BaNdGaO₄ (#19) by derived from HSE06, and from the study of self-trapping (r²SCAN, with the carrier's self-interaction removed), with any spin-orbit correction (remark: 4f levels left out) → calculated energy gap, corrected for any spin-orbit coupling, minus the depth of the self-trapped hole (STH) state measured from the VBM 3.46 eV